According to r2SCAN, the Σ3 (11 11 -4)/(1 1 16)[1-10] asymmetric tilt grain boundary in bcc W (remark: not checked against measurements) has a separation energy per unit area with respect to the crystal's relaxed free surfaces of 6.15 J m-2 and a bulk work of separation W_sep for the same planes as the GB of 8.06 J m-2.
According to r2SCAN, the Σ5 (001) twist grain boundary in bcc Nb (remark: not checked against measurements) has a separation energy per unit area with respect to the crystal's relaxed free surfaces of 3.53 J m-2 and a bulk work of separation W_sep for the same planes as the GB of 4.85 J m-2.
According to r2SCAN, the Σ83 (735)[11-2] symmetric tilt grain boundary in fcc Al (remark: not checked against measurements) has a separation energy per unit area with respect to the crystal's relaxed free surfaces of 1.47 J m-2 and a bulk work of separation W_sep for the same planes as the GB of 2.14 J m-2.